Crystal & Space group & Case & Theory & Seebeck coefficient at 600 K (doping 1e+18 per cm³) [μV/K] & Seebeck coefficient at 600 K (doping 1e+19 per cm³) [μV/K] & Seebeck coefficient at 600 K (doping 1e+20 per cm³) [μV/K] & Seebeck coefficient at 600 K (doping 1e+21 per cm³) [μV/K] \\
\hline
Hg3Te2Cl2 & #199 & p-type transport & r²SCAN+SOC & 801 & 603 & 404 & 206 \\